First-principles data

According to PBE+SOC, monoclinic SnSi2Ge3 [Cc] has a direction-averaged hole mass mh (harmonic mean) of 0.096 m_e.
At the RPBE level, hexagonal manganese nickel phosphide (MnNiP) [P-62m] shows a magnetic moment per atom of 0.74 Bohr magnetons per atom.
At the PBE level, orthorhombic InGaSeTe [Fmmm] (+2.4% [100] uniaxial strain) shows an average volume per atom of 29.6 Å^3/atom.
At the rev-vdW-DF2 level, orthorhombic magnesium lead oxide (MgPbO2) [Amm2] shows an average volume per atom of 14.4 Å^3/atom.
According to PBEsol, monoclinic indium gallium nitride (InGa5N6) [Cm] has an electron effective mass m* of 0.14 m_e.
According to PBEsol, rhombohedral lanthanum copper silicide (LaCu2Si) [R-3m] has an average volume per atom of 17.9 Å^3/atom.
At the LDA level, fluorite HfO2 shows an electron effective mass m* of 0.77 m_e.
At the r2SCAN level, Sr3HfTi2O9 [P4/mmm] shows a direction-averaged hole mass mh (harmonic mean) of 1.417 m_e.
At the GFN1-xTB (tight binding) level, rhombohedral tin silicide (SnSi3) [R3m] shows an average volume per atom of 24.1 Å^3/atom.
According to PBEsol, trigonal Cd6SeTe5 [P3m1] has a crystal density of 5.777 g/cc, a mean NN distance of 2.769 Å, a cell parameter a of 4.548 Å, a c lattice constant of 22.33 Å and an average nearest-neighbor distance at the 4-coordinate Cd site of 2.788 Å.
According to HSE06@PBE, LiH [Fm-3m] (+2% biaxial strain in the (001) plane) has a calculated Eg of 3.75 eV.
At the PBEsol level, rhombohedral barium strontium tungsten oxide (Ba2SrWO6) [R-3] (remark: without LO-TO splitting) shows a top zone-centre optical mode of 800 1/cm.